DFT results

When Al(acac)(CH3)* = Al(CH3)* + acac* over Mo(111) (acac: acetylacetonate) is calculated with harmonic transition-state theory on optB88-vdW//rev-vdW-DF2 (remark: the same calculation in rev-vdW-DF2 missed its lab check on barriers), the base-10 logarithm of the forward reaction rate constant in s⁻¹ at 200 °C is -1.5, the base-10 logarithm of the forward reaction rate constant in s⁻¹ at 300 °C is 1.3, the base-10 logarithm of the forward reaction rate constant in s⁻¹ at 400 °C is 3.3 and the lg(k_rev/s⁻¹) at 300 °C, site-normalised, unit coverages is 2.9.
When CC(O)O* → CO2* + C* on Rh(100) is calculated with harmonic transition-state theory on rev-vdW-DF2 (remark: this method missed its lab check on barriers), the base-10 logarithm of the forward reaction rate constant in s⁻¹ at 200 °C is 10.0, the base-10 logarithm of the forward reaction rate constant in s⁻¹ at 300 °C is 10.7, the base-10 logarithm of the forward reaction rate constant in s⁻¹ at 400 °C is 11.1 and the lg(k_rev/s⁻¹) at 300 °C, site-normalised, unit coverages is 2.7.
We ran harmonic transition-state theory on optB88-vdW//rev-vdW-DF2 on the surface reaction BHN(C(CH3)(NCH3))(CH3)(ads) → Me-amd(ads) + BH(ads) on Ru(10-11) (Me-amd: N,N'-dimethylacetamidinate) (remark: the same calculation in rev-vdW-DF2 missed its lab check on barriers) and found that its base-10 logarithm of the forward reaction rate constant in s⁻¹ at 200 °C is 3.7, its base-10 logarithm of the forward reaction rate constant in s⁻¹ at 300 °C is 5.6, its base-10 logarithm of the forward reaction rate constant in s⁻¹ at 400 °C is 6.9 and its lg(k_rev/s⁻¹) at 300 °C, site-normalised, unit coverages is 3.9.
We ran harmonic transition-state theory on RPBE//rev-vdW-DF2 on the reaction Ir(EtCp)(chd)* → Ir(cyclo[CH2CHCHCHCHCH])(EtCp)* + H* on Ir(211) precovered with 7.7 O per nm² (1.82 nm² cell, chd: 1,3-cyclohexadiene) (remark: an adsorbate's ring lies on the surface, and has nearly left its metal; a lower path may have been missed; may be too fast, as any rise to the separated fragments isn't counted; the reactant is unbound in this method, so this means little) and found that its base-10 logarithm of the forward reaction rate constant in s⁻¹ at 200 °C is 11.6, its base-10 logarithm of the forward reaction rate constant in s⁻¹ at 300 °C is 11.9 and its base-10 logarithm of the forward reaction rate constant in s⁻¹ at 400 °C is 12.1.